* Hf0.5Zr0.5O2:La (Pca2₁, 18.8% cation-site substitution, 4.69% of O sites vacant for charge balance), 0 GPa, Hf13Zr13La6O61 quasirandom supercell, single configuration, single domain, 1-axis on the long axis, 3-axis on the polarization vector as defined from cubic fluorite: PBEsol (remark: not checked against measurements) elastic constant C11 304 GPa, elastic constant C22 325 GPa, elastic constant C33 322 GPa, elastic constant C23 122 GPa, elastic constant C13 111 GPa, elastic constant C12 123 GPa
* adsorbed AlClI3 on Al/Sc-terminated Al3Sc(111): RPBE//rev-vdW-DF2 (remark: the same calculation in rev-vdW-DF2 missed its lab check; some starts fell apart, so it may be short-lived) E_f (vs. Al(s), HCl(g), HI(g), H2(g)) -4.71 eV
* non-crystalline In–Ga–Zn oxide with [In]:[Ga]:[Zn] = 4:1:1, O atom (bonded to 3 In and 1 Ga; 2.45 Å from the defect) at an O vacancy holding one H (charge +1; as H on metal; the missing O was bonded to 2 In and 2 Ga; nearest metals Ga at 1.8 Å, Ga at 2.0 Å, In at 2.3 Å, In at 2.4 Å and Ga at 3.4 Å): HSE06 on r2SCAN geometries (remark: such values missed their lab check; a learned potential made the glass) ¹⁷O quadrupole coupling C_Q (eQV_zz/h) 3.32 MHz
* amorphous form of InGaZnO4, O atom (bonded to 1 Ga and 2 Zn; 3.07 Å from the defect) at an O vacancy holding two H (charge 0; as two H on metals; the missing O was bonded to 1 Ga and 2 Zn; nearest metals Zn at 1.5 Å, Zn at 2.7 Å, Zn at 2.8 Å, Zn at 3.5 Å and Ga at 3.5 Å): r²SCAN (remark: not checked against measurements; a learned potential made the glass; the structure isn't a minimum in HSE06; includes a lasting rearrangement of the glass; with the core hole its sign may differ) initial-state chemical shift of the O 1s binding energy from its mean in the defect-free film 0.58 eV, defect-induced initial-state shift in the O 1s binding energy of the same atom 0.76 eV
* amorphous ternary oxide containing indium and zinc in a mole ratio of 2 to 1, O atom (bonded to 4 In; 3.35 Å from the defect) at interstitial H (charge -1; as H on metal; nearest metals In at 1.9 Å, In at 1.9 Å, In at 3.0 Å, In at 3.1 Å and In at 3.4 Å): r²SCAN (remark: such values missed their lab check; a learned potential made the glass; the structure isn't a minimum in HSE06; usually not the lowest form at this charge) ¹⁷O quadrupole coupling C_Q (eQV_zz/h) -1.59 MHz, EFG asymmetry parameter η 0.58
* non-crystalline In–Ga–Zn oxide with [In]:[Ga]:[Zn] = 5:1:3, In atom (with a share of the trapped electrons; neighbours O at 2.17, 2.19 and 2.27 Å; nearest metal Zn at 2.76 Å; 1.35 Å from the defect) at an O vacancy (charge 0; the missing O was bonded to 2 In and 2 Zn; nearest metals In at 1.4 Å, Zn at 1.8 Å, Zn at 2.6 Å, In at 2.6 Å and Zn at 3.1 Å): r²SCAN (remark: not checked against measurements; a learned potential made the glass; with the core hole its sign may differ) initial-state chemical shift of the In 1s binding energy from its mean in the defect-free film 0.62 eV, defect-induced initial-state shift in the In 1s binding energy of the same atom 0.53 eV
* amorphous Ta2O5 film surface with an areal OH density of 4.7/nm², HfCl4 adsorbed, in-plane cell area 1.27 nm²: r2SCAN+rVV10 (remark: not checked against measurements; one patch of a glass that a learned potential made; the slab has a lower form) molecular adsorption energy (negative if bound) -2.21 eV
* the reaction CH2OH* → CH2* + OH* on Mo(111): r2SCAN+rVV10//rev-vdW-DF2 (remark: the same calculation in rev-vdW-DF2 missed its lab check) forward activation barrier from the adsorbed reactant 0.44 eV